First-principles data

Task: estimate the PET-MAD (a learned potential) result for oxygen on a monolayer of Al on Ti(0001) at +3% strain.
Answer: O adsorption energy at 1/4 ML -5.46 eV, O adsorption energy from 1/4 to 1/2 ML -5.73 eV, O adsorption energy from 1/2 to 1 ML -6.32 eV and upright O vibration at 1/4 ML 277 cm⁻¹

Q: What does PET-MAD (a learned potential) give for O adsorbed on a W/Mo/W(110) sandwich structure strained by +4%?
A: The O adsorption energy at 1/4 ML is -5.00 eV, the O adsorption energy from 1/4 to 1/2 ML is -5.10 eV, the O adsorption energy from 1/2 to 1 ML is -4.51 eV and the upright O vibration at 1/4 ML is 467 cm⁻¹.

Task: estimate the PET-MAD (a learned potential) result for the Ar atom migrating along Si(0)–Si(II)–O in Si(001)–SiO2 interface model A (entry 15, 2.34 Å Si–Si bond, 138° Si–O–Si angle) strained by +5.0%.
Answer: formation energy relative to the atom in crystalline Si -2.13 eV and migration barrier 0.219 eV

Q: What does DFT-HSE06 give for C diffusion via CH2–Si⁴⁺–CH2 (CH2 on O sites) around site 25 in Si(110)/SiO2 interface model D (∠Si–O–Si = 141° and 127°)?
A: The energy change in the hop is 0.901 eV and the migration barrier is 4.21 eV.

Q: What does PET-MAD (a learned potential) give for the palladium atom migrating along Si(III)-Si(III)-O at the interface of (001)-oriented silicon with SiO2 (model B, entry no. 1, Si-Si distance of 2.26 Å and Si-O-Si angle of 123 degrees) at a strain of +1.4 percent?
A: The energy change in the hop is 1.87 eV and the migration barrier is 1.94 eV.

Task: estimate the OrbMol (a learned potential, on PBE0 structures) result for AlCl insertion into H3Si-AsH2.
Answer: binding energy of the complex 15.36 kJ/mol and reaction energy -85.93 kJ/mol

Task: estimate the BEEF-vdW (VASP) result for O on the Pt(111) surface under +2% strain following a 300 L O2 exposure at 600 K.
Answer: adsorption energy of the last O atoms -1.11 eV and mean O adsorption energy -1.10 eV

Task: estimate the DFT-r2SCAN result for a Σ3 twist (110) grain boundary in Mo with S for its roomy atom.
Answer: segregation energy per defect -0.995 eV, boundary energy -0.0554 J/m², excess volume 0.660 Å and specific resistance 0.9649 fΩ m²

Q: What does the mean of r2SCAN and BEEF-vdW give for O* on the Sc(0001)-supported Lu monolayer with +7% applied strain?
A: The O adsorption energy at 1/4 ML is -6.37 eV, the O adsorption energy from 1/4 to 1/2 ML is -6.26 eV, the O adsorption energy from 1/2 to 1 ML is -6.18 eV and the energy of swapping the top two layers under oxygen is -0.12 eV/atom.

Task: estimate the BEEF-vdW (VASP) result for O2 on Co(0001), with oxygen at 1/4 ML.
Answer: O2 dissociation barrier 0.00 eV, O2 dissociative adsorption energy -2.90 eV and work function before O2 arrives 5.80 eV

Task: estimate the r2SCAN (VASP, four layers) result for a +2% strained Ir/Ir/Os(0001) slab with adsorbed O atoms.
Answer: O adsorption energy at 1/4 ML -2.08 eV and upright O vibration at 1/4 ML 471 cm⁻¹

Q: What does r2SCAN (VASP, relaxed, force limit: 0.01) give for the arsenic impurity occupying germanium site 24, surrounded by 7 Ti, in an amorphous Ti0.50(Si,Ge)0.50 film contacting Si0.5Ge0.5 (wide sample 6)?
A: The segregation energy from the bulk is -1.39 eV, the shift of the electron barrier is -0.0169 eV and the volume added by the dopant is 0.415 Å³.

Task: estimate the BEEF-vdW (Quantum ESPRESSO) result for O2 on Ru(0001) at +2% strain, with oxygen at 3/8 ML, beside the pair.
Answer: O2 dissociation barrier 0.00 eV, O2 dissociative adsorption energy -3.64 eV and work function before O2 arrives 5.71 eV

Task: estimate the PET-MAD (a learned potential) result for a Σ3 twist (110) grain boundary in Cu with S in hole 1.
Answer: segregation energy per defect -0.433 eV, boundary energy 0.512 J/m² and excess volume 0.856 Å

Task: estimate the CCSD(T) at the basis limit result for the insertion of CF(OH) into H3Si-NH2.
Answer: binding energy of the complex -60.18 kJ/mol, insertion barrier 53.81 kJ/mol and reaction energy -122.45 kJ/mol

Q: What does DFT-r2SCAN give for a Σ17(410) grain boundary in W with F in hole 2 and S in hole 3 and O for its roomy atom?
A: The segregation energy per defect is -3.24 eV, the boundary energy is -1.00 J/m², the excess volume is 1.38 Å and the specific resistance is 2.167 fΩ m².